First-principles data

Heusler ZrRu$_2$Sn, biaxial ε$_∥$ = -1%, (001) plane / DFT-r2SCAN / N(E) within ~0.2 eV of E$_F$ 0.084 states/eV per atom / E$_{strained}$ − E$_{unstrained}$ 4.176 meV atom⁻¹ / average in-plane stress (σ$_{xx}$ + σ$_{yy}$)/2 (tensile > 0) -4.077 GPa
LaRhP (space group I4$_1$md) / optB88-vdW / N(E) within ~0.2 eV of E$_F$ 0.567 states/eV per atom
TiZrAg (space group I4mm) / optB88-vdW / N(E) within ~0.2 eV of E$_F$ 0.845 states/eV per atom / average v$_F$ 3.016 10⁵ m/s
TiSe3 (space group Cmcm), on the lattice of TiS3 / MVS / N(E) within ~0.2 eV of E$_F$ 0.215 states/eV per atom
Y$_3$PdAg$_2$ (space group P4/mmm) / DFT-r2SCAN / N(E) within ~0.2 eV of E$_F$ 0.673 states/eV per atom / ħω_p (directional average) 5.241 eV / Drude plasma frequency for light polarized in the basal plane 5.370 eV / c-axis Drude plasma frequency 4.973 eV / mean ρ$_0$ × λ over crystal directions 11.11 10⁻¹⁶ Ω m² / in-plane ρ$_0$ × λ (⊥ c) 10.55 10⁻¹⁶ Ω m²
LaMnPb (space group P4/nmm) / PBEsol+SOC (remark: not the ground state) / N(E) within ~0.2 eV of E$_F$ 0.935 states/eV per atom / highest spin magnetic moment among all atomic sites 3.569 μ_B / maximum absolute m$_{orb}$ over all atomic sites 0.033 μ_B
Pt$_5$GaP (space group P4/mmm) / DFT-HSE06 / N(E) within ~0.2 eV of E$_F$ 0.104 states/eV per atom
Y$_3$Zr (space group Pmm2) / HISS+SOC / N(E) within ~0.2 eV of E$_F$ 1.255 states/eV per atom / average v$_F$ 2.826 10⁵ m/s
MgPd$_2$As (space group Fm$\bar{3}$m), in the MgPd$_2$Sb lattice / DFT-PBEsol / N(E) within ~0.2 eV of E$_F$ 0.385 states/eV per atom / average v$_F$ 5.487 10⁵ m/s
HfZrRu$_2$Sb$_2$ (space group P$\bar{4}$m2), ε = +2.4% along [110], all other strain components zero / DFT-PBEsol / N(E) within ~0.2 eV of E$_F$ 1.328 states/eV per atom / E$_{strained}$ − E$_{unstrained}$ 7.926 meV atom⁻¹ / uniaxial stress (tension positive) 5.065 GPa
Sr$_3$ZnGa$_3$Si$_2$ (space group P$\bar{6}$2m) / TM / N(E) within ~0.2 eV of E$_F$ 0.367 states/eV per atom
TiMo$_2$Pt (space group Ama2) / DFT-PBEsol / N(E) within ~0.2 eV of E$_F$ 1.004 states/eV per atom / Hill-averaged shear modulus G$_H$ 102.8 GPa / VRH Young's modulus 270.9 GPa / Poisson's ratio (Hill) 0.317 / v$_L$ (polycrystal) 5.698 km s⁻¹ / transverse elastic wave velocity in the polycrystal 2.947 km s⁻¹
MoIr$_3$ (space group P6$_3$/mmc) / OFR2 (remark: doubtful) / N(E) within ~0.2 eV of E$_F$ 0.668 states/eV per atom
Ti$_2$V$_3$C$_4$ (space group C2/m), at a pressure of 8 GPa / r2SCAN+D3(BJ) / N(E) within ~0.2 eV of E$_F$ 0.391 states/eV per atom
SrLa$_2$AlC (space group P4/mmm) / optB86b-vdW / N(E) within ~0.2 eV of E$_F$ 1.145 states/eV per atom
HfWPtS6 (space group P3m1) / DFT-HSE06 / N(E) within ~0.2 eV of E$_F$ 0.132 states/eV per atom
Cu$_3$Pt (space group R$\bar{3}$m), in the Cu$_3$Ni lattice / DFT-PBEsol / N(E) within ~0.2 eV of E$_F$ 0.373 states/eV per atom / average v$_F$ 7.506 10⁵ m/s
MgCo5 (space group P-62m) / DFT-PBEsol / N(E) within ~0.2 eV of E$_F$ 0.979 states/eV per atom / spin polarization near the Fermi level -63.92 % / Hill-averaged shear modulus G$_H$ 64.92 GPa / VRH Young's modulus 170.3 GPa / C11 198.4 GPa / C12 94.43 GPa
Nb$_3$Sb (space group Pm$\bar{3}$n), at a pressure of 2 GPa / DFT (LDA) / N(E) within ~0.2 eV of E$_F$ 0.569 states/eV per atom
Cu3Au-type TiPt$_3$, +2% strain applied along the [111] axis / MGGAC / N(E) within ~0.2 eV of E$_F$ 0.340 states/eV per atom / average v$_F$ 2.783 10⁵ m/s
TiMoZnAl (space group Pmmm), in the TiMoAuAl lattice / DFT-HSE06 / N(E) within ~0.2 eV of E$_F$ 0.314 states/eV per atom / average v$_F$ 5.776 10⁵ m/s
NbRuIr$_2$ (space group P4/mmm) / SCAN / N(E) within ~0.2 eV of E$_F$ 0.615 states/eV per atom / average v$_F$ 5.377 10⁵ m/s
Pd$_3$CuIn$_2$ (space group P4/mmm) / DFT-HSE06 / N(E) within ~0.2 eV of E$_F$ 0.302 states/eV per atom
Ta$_3$Nb$_5$Au$_2$ (space group Amm2), at a pressure of 8 GPa / HISS / N(E) within ~0.2 eV of E$_F$ 0.667 states/eV per atom
rutile VO$_2$, at a pressure of 5 GPa / DFT-r2SCAN / N(E) within ~0.2 eV of E$_F$ 0.437 states/eV per atom / spin polarization near the Fermi level 100 % / highest spin magnetic moment among all atomic sites 0.948 μ_B
NbW$_2$RuC$_4$ (space group Cmm2) / r2SCAN+SOC / N(E) within ~0.2 eV of E$_F$ 0.253 states/eV per atom
PtFe$_2$ (space group Fm$\bar{3}$m) / SCAN / N(E) within ~0.2 eV of E$_F$ 0.985 states/eV per atom / average v$_F$ 3.038 10⁵ m/s / spin polarization near the Fermi level -75.70 % / highest spin magnetic moment among all atomic sites 3.279 μ_B
α′-Ag$_3$In (space group Pm$\bar{3}$m) / HSE12 (remark: doubtful: the k-mesh, or the interpolation on it, may be too coarse) / N(E) within ~0.2 eV of E$_F$ 0.232 states/eV per atom / average v$_F$ 15.01 10⁵ m/s
Ga$_2$Se$_2$Te (space group R$\bar{3}$m) / SCAN / N(E) within ~0.2 eV of E$_F$ 0.264 states/eV per atom
AgGaSn (space group Fmmm) / BLYP / N(E) within ~0.2 eV of E$_F$ 0.388 states/eV per atom
VTiSn$_2$C$_4$ (space group P3m1) / DFT-HSE06 / N(E) within ~0.2 eV of E$_F$ 0.178 states/eV per atom
HfLuB4 (space group Pmmm), on the lattice of HfZrB4 / MVS / N(E) within ~0.2 eV of E$_F$ 0.171 states/eV per atom